With r²SCAN, we obtain for AgNi₂Y₆ [Immm, No. 71] a CIELAB lightness L* of 79, a CIELAB a* of 1, a CIE 1976 b* coordinate of 3 and a C*_ab of 3.